crystal, functional, result
Ti2AlC(0001) deposited on KErTe2(10-14), r2SCAN+rVV10, minimum interfacial distance 2.75 Å; interface dipole potential step ΔV 1.68 eV
TaB2(0001) deposited on LaGaO3(110), r2SCAN+rVV10, minimum interfacial distance 1.92 Å; interface dipole potential step ΔV 1.45 eV
NaF(100) deposited on Si(111), r2SCAN+rVV10, minimum interfacial distance 1.74 Å
Nb3Te(100) deposited on ZnP2(001), r2SCAN+rVV10, minimum interfacial distance 2.47 Å; interface dipole potential step ΔV -0.55 eV
"F-43m InAs(100) on I-42d ZnSnSb2(100), fit 3", r2SCAN+rVV10, minimum distance across the interface 2.50 Å
TiH2(101) deposited on PbZrO3(100), r2SCAN+rVV10, minimum interfacial distance 1.95 Å; interface dipole potential step ΔV 0.62 eV
Fm-3m LaSe(100) on Pnma YF3(010), r2SCAN+rVV10, minimum interfacial distance 2.58 Å; interface dipole potential step ΔV -0.07 eV
P-6m2 WC(10-11) on Immm Rb2PtS2(011), r2SCAN+rVV10, minimum interfacial distance 2.52 Å; interface dipole potential step ΔV 2.74 eV
ScPd3(100) deposited on MgF2(110), r2SCAN+rVV10, minimum interfacial distance 2.06 Å; interface dipole potential step ΔV -0.15 eV
fcc Co(100) deposited on BaO(100), r2SCAN+rVV10, minimum interfacial distance 2.05 Å; interface dipole potential step ΔV 2.86 eV
Ta2Te3(20-1) deposited on SrSb2O6(10-12), r2SCAN+rVV10, minimum interfacial distance 3.14 Å; interface dipole potential step ΔV -0.63 eV
monoclinic Ga2O3(100) deposited on cubic C(111), r2SCAN+rVV10, minimum interfacial distance 1.41 Å